According to the study of a defect (r2SCAN, against HSE06's band edges), O vacancy in La5Y3O12 in P3m1 has an E_f(V_O) at EF = E_VBM + Eg/2 in the O-poor limit of -2.53 eV.
According to the study of a defect (r2SCAN, against HSE06's band edges), V(O) in tetragonal ordered Hf₀.₅Zr₀.₅O₂ in #119 has an E_f(V_O) at EF = E_VBM + Eg/2 in the O-poor limit of -0.88 eV.